Calculated properties

Compound, Symmetry, System, Functional, Remark, Electrical resistivity at 300 K [μΩ cm], lab value
Y2CuTe, R3m, -, PBEsol, -, 90.3, -
Li2BaMg2Ga2, R-3m, in the Li2BaMg2Si2 lattice, r2SCAN, -, 42.4, -
Ta2W2Ti, I4mm, -, r2SCAN, -, 31.7, -
MgZr3Ir2NiAl2, Amm2, -, PBEsol, -, 55.6, -
V3Mo3Al2C4, P3m1, -, r2SCAN, -, 72.2, -
BaSr, P-3m1, -, PBEsol, doubtful, 112.1, -
Sr2Ag, I4/mmm, in the Ba2Ag lattice, PBEsol, -, 26.5, -
AgInGa, Ima2, in the AgInSn lattice, PBEsol, -, 35.6, -
Ni2CuGa, I-4m2, -, r2SCAN, -, 6.7, -
Ba2ScO4, I4/mmm, -, r2SCAN, doubtful, 78.2, -
Zr2TaNbGe2, P-4m2, -, PBEsol, -, 18.5, -
VMo2, I4/mmm, -, r2SCAN, -, 4.8, -
yuanjiangite (AuSn), -, uniaxial strain ε = -0.5% along [11-20], r2SCAN, "doubtful: the k-mesh, or the interpolation on it, may be too coarse", 11.8, unstrained AuSn (P63/mmc): resistivity = 8 μΩ cm (298 K)
TiCuGe, P4/nmm, in the ZrCuGe lattice, r2SCAN, -, 27.4, -
TaNb2W3, Amm2, -, r2SCAN, -, 7.7, -
Ni6Zn2N, P4/mmm, -, PBEsol, -, 54.3, -
LaScNi2Al4, Amm2, -, PBEsol, -, 70.6, -
MoTaAlC, P-6m2, -, PBEsol, -, 20.9, -
W4VN5, P-6m2, -, PBEsol, -, 37.6, -
YAu2Al2, I4/mmm, -, PBEsol, -, 17.0, -
BaPd2Al, P63/mmc, -, PBEsol, -, 24.2, -
WNiB, Cmcm, in the TaNiB lattice, PBEsol, -, 18.9, -
Ta (tantalum metal), Im-3m, uniaxial strain ε = -1% along [001], r2SCAN, -, 14.2, "unstrained Ta (bcc, Im-3m): resistivity = 12.45 μΩ cm (298 K)"
TiRh2Zn, Fm-3m, -, r2SCAN, -, 12.6, -
Zr2GaC, R-3m, -, PBEsol, -, 20.4, -
TiAuZn4, P6/mmm, -, r2SCAN, -, 23.1, -
Ba2Mg3Zn, R-3m, -, PBEsol, doubtful, 141.3, -
BaY, P-6m2, -, PBEsol, doubtful, 104.4, -
Ta2WCN2, Pm, in the Ta2NbCN2 lattice, r2SCAN, -, 17.5, -
B20 PdGa, -, -, r2SCAN, -, 14.5, -
ZrHfIr6, P4/mmm, -, r2SCAN, -, 10.5, -
Ta2SiB, P63/mmc, on the lattice of Ta2GaB, r2SCAN, -, 15.2, -